First-principles data

When 1L-NbOI2 (NbOI2-type) (ε_biaxial = +4%, optimised from a polar initial guess) is calculated with r²SCAN (remark: the same calculation in r2SCAN+rVV10 missed its lab check), the polar displacement of the metals along the metal-oxygen chain axis is 0.261 Å.